DFT results

* amorphous indium zinc oxide with an atomic In:Zn ratio of 1:2, O atom (neighbours Zn at 1.93 Å (which has 4 O), Zn at 1.96 Å (4 O), In at 2.22 Å (6 O), In at 2.32 Å (5 O)), defect-free, quenched sample 1: DFT-r2SCAN (remark: not checked against measurements; a learned potential made the glass) initial-state O 1s binding energy relative to the average for oxygen in the defect-free film 0.09 eV
* amorphous indium zinc oxide with an atomic In:Zn ratio of 1:3, O atom (bonded to 2 In and 2 Zn; 2.64 Å from the defect) at interstitial H (charge -1; as H on metal; nearest metals In at 2.0 Å, In at 2.1 Å, Zn at 2.4 Å, Zn at 2.6 Å and Zn at 2.7 Å): DFT-r2SCAN (remark: not checked against measurements; a learned potential made the glass; usually not the lowest form at this charge; without the cell's charged background, about 0.2 eV higher per unit of positive charge; with the core hole its sign may differ) initial-state O 1s binding energy relative to the average for oxygen in the defect-free film -0.26 eV, initial-state O 1s core-level shift (CLS) from the same atom's binding energy in the pristine structure -0.29 eV
* amorphous InGaZnO4 of low density (4.75 g/cm³), O atom (bonded to 1 Ga and 2 Zn; 2.62 Å from the defect) at an O vacancy (charge +2; the missing O was bonded to 2 In and 2 Zn; nearest metals Zn at 1.9 Å, Zn at 2.3 Å, In at 2.3 Å, In at 3.0 Å and Zn at 3.3 Å): DFT-r2SCAN (remark: not checked against measurements; a learned potential made the glass; the structure isn't a minimum in HSE06; includes a lasting rearrangement of the glass; without the cell's charged background, about 0.2 eV higher per unit of positive charge; with the core hole its sign may differ) initial-state O 1s binding energy relative to the average for oxygen in the defect-free film -0.03 eV, initial-state O 1s core-level shift (CLS) from the same atom's binding energy in the pristine structure 0.36 eV
* In-Ga-Zn oxide (amorphous, 1:3:2 metal atomic ratio), O atom (bonded to 1 In, 2 Ga and 1 Zn; 3.43 Å from the defect) at interstitial H (charge +1; as a hydroxyl; nearest metals Ga at 2.4 Å, Ga at 2.5 Å, Ga at 2.5 Å, Ga at 2.7 Å and In at 3.2 Å): DFT-r2SCAN (remark: not checked against measurements; a learned potential made the glass; without the cell's charged background, about 0.2 eV higher per unit of positive charge; with the core hole its sign may differ) initial-state O 1s binding energy relative to the average for oxygen in the defect-free film 0.28 eV, initial-state O 1s core-level shift (CLS) from the same atom's binding energy in the pristine structure 0.10 eV
* In-Ga-Zn oxide (amorphous, 2:2:1 metal atomic ratio), O atom (bonded to 3 In and 1 Ga; 3.86 Å from the defect) at interstitial H (charge -1; as a hydroxyl; nearest metals Ga at 2.4 Å, In at 2.6 Å, In at 2.7 Å, In at 3.2 Å and In at 3.2 Å): DFT-r2SCAN (remark: not checked against measurements; a learned potential made the glass; metals trap two of the electrons, and in HSE06 such forms are almost never as stable as charge +1; includes a lasting rearrangement of the glass; without the cell's charged background, about 0.2 eV higher per unit of positive charge; with the core hole its sign may differ) initial-state O 1s binding energy relative to the average for oxygen in the defect-free film -0.20 eV, initial-state O 1s core-level shift (CLS) from the same atom's binding energy in the pristine structure -0.04 eV
* In-Ga-Zn oxide (amorphous, 5:1:6 metal atomic ratio), O atom (bonded to 2 In and 2 Zn; to 1 In and 2 Zn without the defect; 2.97 Å from the defect) at an O vacancy holding two H (charge +2; as one H on metal and a hydroxyl; the missing O was bonded to 2 In and 1 Ga; nearest metals Ga at 1.7 Å, In at 2.1 Å, Zn at 3.2 Å, In at 3.3 Å and Zn at 3.4 Å): DFT-r2SCAN (remark: not checked against measurements; a learned potential made the glass; without the cell's charged background, about 0.2 eV higher per unit of positive charge; with the core hole its sign may differ) initial-state O 1s binding energy relative to the average for oxygen in the defect-free film 0.48 eV, initial-state O 1s core-level shift (CLS) from the same atom's binding energy in the pristine structure 0.20 eV
* In-Ga-Zn oxide (amorphous, 5:1:3 metal atomic ratio), O atom (bonded to 3 In and 1 Zn; to 3 In without the defect; 2.52 Å from the defect) at an O vacancy (charge +2; the missing O was bonded to 3 In and 1 Zn; nearest metals Zn at 2.1 Å, In at 2.5 Å, In at 2.8 Å, In at 2.9 Å and Zn at 3.2 Å): DFT-r2SCAN (remark: not checked against measurements; a learned potential made the glass; includes a lasting rearrangement of the glass; without the cell's charged background, about 0.2 eV higher per unit of positive charge; with the core hole its sign may differ) initial-state O 1s binding energy relative to the average for oxygen in the defect-free film -0.03 eV, initial-state O 1s core-level shift (CLS) from the same atom's binding energy in the pristine structure 0.22 eV
* In-Ga-Zn oxide (amorphous, 3:1:2 metal atomic ratio), O atom (bonded to 2 In and 1 Zn; 3.96 Å from the defect) at an O vacancy holding one H (charge +1; as H on metal; the missing O was bonded to 2 In and 2 Zn; nearest metals Zn at 1.9 Å, In at 2.1 Å, In at 2.9 Å, Zn at 3.1 Å and Ga at 3.1 Å): DFT-r2SCAN (remark: not checked against measurements; a learned potential made the glass; without the cell's charged background, about 0.2 eV higher per unit of positive charge; with the core hole its sign may differ) initial-state O 1s binding energy relative to the average for oxygen in the defect-free film 0.09 eV, initial-state O 1s core-level shift (CLS) from the same atom's binding energy in the pristine structure 0.28 eV
* amorphous indium gallium oxide with an atomic In:Ga ratio of 1:1, O atom (bonded to 2 In and 2 Ga; to 1 In and 2 Ga without the defect; 2.53 Å from the defect) at interstitial H (charge -1; as H on metal; nearest metals In at 1.8 Å, Ga at 2.3 Å, Ga at 2.9 Å, In at 3.0 Å and Ga at 3.2 Å): DFT-r2SCAN (remark: not checked against measurements; a learned potential made the glass; usually not the lowest form at this charge; without the cell's charged background, about 0.2 eV higher per unit of positive charge; with the core hole its sign may differ) initial-state O 1s binding energy relative to the average for oxygen in the defect-free film -0.24 eV, initial-state O 1s core-level shift (CLS) from the same atom's binding energy in the pristine structure -0.12 eV
* amorphous gallium zinc oxide with an atomic Ga:Zn ratio of 1:1, O atom (bonded to 3 Zn; 3.20 Å from the defect) at an O vacancy (charge 0; the missing O was bonded to 1 Ga and 3 Zn; nearest metals Zn at 1.5 Å, Ga at 1.7 Å, Zn at 1.8 Å, Zn at 2.5 Å and Ga at 3.3 Å): DFT-r2SCAN (remark: not checked against measurements; a learned potential made the glass; with the core hole its sign may differ) initial-state O 1s binding energy relative to the average for oxygen in the defect-free film -0.56 eV, initial-state O 1s core-level shift (CLS) from the same atom's binding energy in the pristine structure -0.15 eV
* amorphous In-Ga-Zn oxide (In:Ga:Zn = 1:2:1), O atom (bonded to 2 In, 1 Ga and 1 Zn; 2.91 Å from the defect) at an O vacancy holding two H (charge +2; as one H on metal and a hydroxyl; the missing O was bonded to 1 Ga and 3 Zn; nearest metals Zn at 1.8 Å, Zn at 1.9 Å, Zn at 2.1 Å, Ga at 2.4 Å and In at 3.4 Å): DFT-r2SCAN (remark: not checked against measurements; a learned potential made the glass; without the cell's charged background, about 0.2 eV higher per unit of positive charge; with the core hole its sign may differ) initial-state O 1s binding energy relative to the average for oxygen in the defect-free film 0.10 eV, initial-state O 1s core-level shift (CLS) from the same atom's binding energy in the pristine structure 0.37 eV
* amorphous indium gallium oxide with an atomic In:Ga ratio of 1:5, O atom (of a hydroxyl; neighbours Ga at 1.83 Å (which has 4 O), Ga at 2.16 Å (4 O); H at 0.976 Å; 0.98 Å from the defect) at an O vacancy holding two H (charge +2; as one H on metal and a hydroxyl; the missing O was bonded to 3 Ga; nearest metals Ga at 2.0 Å, Ga at 2.2 Å, Ga at 2.6 Å, Ga at 3.2 Å and Ga at 3.4 Å): DFT-r2SCAN (remark: not checked against measurements; a learned potential made the glass; without the cell's charged background, about 0.2 eV higher per unit of positive charge; with the core hole its sign may differ) initial-state O 1s binding energy relative to the average for oxygen in the defect-free film 0.09 eV, initial-state O 1s core-level shift (CLS) from the same atom's binding energy in the pristine structure 0.79 eV